Computed values

* low-density amorphous InGaZnO4 (4.75 g/cm³), O atom (neighbours Ga at 1.88 Å (which has 4 O), In at 2.04 Å (4 O), In at 2.19 Å (4 O); 3.09 Å from the defect) at an O vacancy (charge +2; the missing O was bonded to 1 In, 1 Ga and 1 Zn; nearest metals In at 2.4 Å, Zn at 2.5 Å, Ga at 3.0 Å, Ga at 3.4 Å and Zn at 3.8 Å): HSE06 on r²SCAN geometries (remark: such values missed their lab check; a learned potential made the glass; includes a lasting rearrangement of the glass) oxygen-17 quadrupolar coupling C_Q 4.88 MHz, electric field gradient asymmetry parameter 0.80